Calculated properties

glassy Co-B-Nb (16 at.% B and 13 at.% Nb, balance Co)
functional: DFT-r2SCAN
remark: a learned potential made the glass
harmonic heat capacity at 500 K: 0.426 J/(g K)
harmonic heat capacity at 600 K: 0.432 J/(g K)

silicon lanthanum titanium boron oxide glass (Si₀.₅₅La₀.₃Ti₀.₁B₀.₀₅O₁.₈₂₅)
functional: r2SCAN+rVV10
remark: a learned potential made the glass
harmonic heat capacity at 100 K: 0.215 J/(g K)
harmonic heat capacity at 150 K: 0.316 J/(g K)
harmonic heat capacity at 200 K: 0.396 J/(g K)
harmonic heat capacity at 250 K: 0.460 J/(g K)
harmonic heat capacity at room temperature: 0.512 J/(g K)
harmonic heat capacity at 400 K: 0.589 J/(g K)

glassy Co-Zr-Mo (19 at.% Zr and 7 at.% Mo, balance Co)
functional: DFT-r2SCAN
remark: a learned potential made the glass
harmonic heat capacity at 100 K: 0.223 J/(g K)
harmonic heat capacity at 150 K: 0.288 J/(g K)
harmonic heat capacity at 200 K: 0.319 J/(g K)
harmonic heat capacity at 250 K: 0.335 J/(g K)
harmonic heat capacity at room temperature: 0.345 J/(g K)
harmonic heat capacity at 400 K: 0.355 J/(g K)

glassy Fe-P-C (13 at.% P and 7 at.% C, balance Fe)
functional: DFT-r2SCAN
remark: a learned potential made the glass
harmonic heat capacity at 500 K: 0.481 J/(g K)
harmonic heat capacity at 600 K: 0.488 J/(g K)

amorphous Ge19Ga11Te58Se12
functional: r2SCAN+rVV10
remark: a learned potential made the glass
harmonic heat capacity at 100 K: 0.183 J/(g K)
harmonic heat capacity at 150 K: 0.208 J/(g K)
harmonic heat capacity at 200 K: 0.220 J/(g K)
harmonic heat capacity at 250 K: 0.226 J/(g K)
harmonic heat capacity at room temperature: 0.229 J/(g K)
harmonic heat capacity at 400 K: 0.233 J/(g K)

amorphous Si51Ca22B14Al13 oxide
functional: r2SCAN+rVV10
remark: a learned potential made the glass
harmonic heat capacity at 100 K: 0.288 J/(g K)
harmonic heat capacity at 150 K: 0.440 J/(g K)
harmonic heat capacity at 200 K: 0.564 J/(g K)
harmonic heat capacity at 250 K: 0.667 J/(g K)
harmonic heat capacity at room temperature: 0.752 J/(g K)
harmonic heat capacity at 400 K: 0.880 J/(g K)

Si₂₈.₈B₇.₇O₅₂.₁N₁₁.₄ glass
functional: r2SCAN+rVV10
remark: a learned potential made the glass
harmonic heat capacity at 500 K: 1.01 J/(g K)
harmonic heat capacity at 600 K: 1.08 J/(g K)

Si₂₂.₈Ba₁₃.₂Al₄O₅₀.₄N₉.₆ glass
functional: r2SCAN+rVV10
remark: a learned potential made the glass
harmonic heat capacity at 100 K: 0.207 J/(g K)
harmonic heat capacity at 150 K: 0.296 J/(g K)
harmonic heat capacity at 200 K: 0.367 J/(g K)
harmonic heat capacity at 250 K: 0.426 J/(g K)
harmonic heat capacity at room temperature: 0.474 J/(g K)
harmonic heat capacity at 400 K: 0.545 J/(g K)

amorphous La59Al22Ti11Nb8 oxide
functional: r2SCAN+rVV10
remark: a learned potential made the glass
harmonic heat capacity at 100 K: 0.185 J/(g K)
harmonic heat capacity at 150 K: 0.267 J/(g K)
harmonic heat capacity at 200 K: 0.328 J/(g K)
harmonic heat capacity at 250 K: 0.372 J/(g K)
harmonic heat capacity at room temperature: 0.404 J/(g K)
harmonic heat capacity at 400 K: 0.445 J/(g K)

yttrium zinc silicon oxide glass (Y₀.₃₈Zn₀.₃₆Si₀.₂₆O₁.₄₅)
functional: r2SCAN+rVV10
remark: a learned potential made the glass
harmonic heat capacity at 100 K: 0.224 J/(g K)
harmonic heat capacity at 150 K: 0.329 J/(g K)
harmonic heat capacity at 200 K: 0.408 J/(g K)
harmonic heat capacity at 250 K: 0.467 J/(g K)
harmonic heat capacity at room temperature: 0.512 J/(g K)
harmonic heat capacity at 400 K: 0.572 J/(g K)

amorphous Ga40In32Zn28 oxide
functional: r2SCAN+rVV10
remark: a learned potential made the glass
harmonic heat capacity at 500 K: 0.507 J/(g K)
harmonic heat capacity at 600 K: 0.523 J/(g K)

Ge-Se-Sb glass (37 at.% Se and 19 at.% Sb, balance Ge)
functional: r2SCAN+rVV10
remark: a learned potential made the glass
harmonic heat capacity at 500 K: 0.291 J/(g K)
harmonic heat capacity at 600 K: 0.292 J/(g K)

glassy Co-B-Mn (33 at.% B and 9 at.% Mn, balance Co)
functional: DFT-r2SCAN
remark: a learned potential made the glass
harmonic heat capacity at 500 K: 0.539 J/(g K)
harmonic heat capacity at 600 K: 0.551 J/(g K)

titanium niobium lanthanum oxide glass (Ti₀.₆₃Nb₀.₂₄La₀.₁₃O₂.₀₅₅)
functional: r2SCAN+rVV10
remark: a learned potential made the glass
harmonic heat capacity at 100 K: 0.214 J/(g K)
harmonic heat capacity at 150 K: 0.333 J/(g K)
harmonic heat capacity at 200 K: 0.425 J/(g K)
harmonic heat capacity at 250 K: 0.495 J/(g K)
harmonic heat capacity at room temperature: 0.546 J/(g K)
harmonic heat capacity at 400 K: 0.613 J/(g K)

Se-S-In glass (31 at.% S and 8 at.% In, balance Se)
functional: r2SCAN+rVV10
remark: a learned potential made the glass
harmonic heat capacity at 500 K: 0.361 J/(g K)
harmonic heat capacity at 600 K: 0.364 J/(g K)

(Al₀.₆₇Y₀.₃₃)₂O₃ glass
functional: r2SCAN+rVV10
remark: a learned potential made the glass
harmonic heat capacity at 100 K: 0.210 J/(g K)
harmonic heat capacity at 150 K: 0.341 J/(g K)
harmonic heat capacity at 200 K: 0.451 J/(g K)
harmonic heat capacity at 250 K: 0.538 J/(g K)
harmonic heat capacity at room temperature: 0.606 J/(g K)
harmonic heat capacity at 400 K: 0.696 J/(g K)